{"formula": "rhombohedral ZnSn2Bi", "sg": "No. 160", "case": "(11-20) face, 8.7 Å film", "xc": "DFT-r2SCAN", "average distance from each atom to its closest neighbor [Å]": 2.836, "slab thickness between the outermost nuclei [Å]": 7.851, "minimum nearest-neighbour distance [Å]": 2.731}
{"formula": "CaLaZn", "sg": "I4mm", "case": "(100) surface, 5.4 Å film", "xc": "DFT-r2SCAN", "average distance from each atom to its closest neighbor [Å]": 3.068, "slab thickness between the outermost nuclei [Å]": 3.811, "minimum nearest-neighbour distance [Å]": 2.926}
{"formula": "Li12As2BiP", "sg": "Imm2", "xc": "DFT (LDA)", "remark": "doubtful: the gap is so narrow that the bands may be inverted", "orientationally averaged effective hole mass (harmonic average) [m_0]": 0.403}
{"formula": "Fe2Co2Al7", "sg": "C2/m", "case": "(010) surface, 3.7 Å film", "xc": "MS1", "remark": "doubtful", "work function φ [eV]": 4.30}
{"formula": "monoclinic Cd2HgS3", "sg": "No. 9", "case": "point defect Zn_Hg, 1 in 6", "xc": "HISS+SOC", "calculated widest band gap in the vicinity of the Fermi level [eV]": 2.043, "calculated energy gap between occupied and unoccupied states [eV]": 2.043}
{"formula": "cubic Hf3Zn3N", "sg": "No. 227", "case": "point defect Pb_Hf, 1 in 12", "xc": "PET-OMAD-S (machine-learned potential)", "substitutional energy [eV]": 3.06}
{"formula": "monoclinic TiVSi4", "sg": "No. 12", "case": "(001) face, 21.2 Å film", "xc": "DFT (LDA)", "remark": "doubtful: it includes the strain energy of another functional's geometry", "surface energy σ [J/m²]": 1.66}
{"formula": "tetragonal LiAgAl2Se4", "sg": "No. 121", "case": "point defect Cd_Ag, 1 in 5", "xc": "AM05", "remark": "doubtful: it includes the strain energy of another functional's geometry", "substitutional energy [eV]": 0.75}
{"formula": "orthorhombic TaWMo2", "sg": "No. 71", "case": "(010) face, 4.5 Å film", "xc": "DFT (LDA)", "density of states within about 0.2 eV of the Fermi energy [states/eV per atom]": 1.315}
{"formula": "orthorhombic ordered In0.875Al0.125P", "sg": "No. 42", "case": "neutral point defect O_i, 32-atom cell, from the pure elements", "xc": "TM", "remark": "doubtful: it includes the strain energy of another functional's geometry", "formation energy E_f [eV]": -2.26}
{"formula": "trigonal Rh7Co2", "sg": "No. 162", "case": "(10-10) face, 7.9 Å film", "xc": "DFT-r2SCAN", "remark": "not the ground state", "work function φ [eV]": 4.39}
{"formula": "Sr3CaRh8", "sg": "Cm", "case": "neutral Sr vacancy (next to 12 Rh and 4 Sr), 36-atom cell, from the pure elements", "xc": "PET-OMat-S (machine-learned potential)", "formation energy E_f [eV]": 2.44}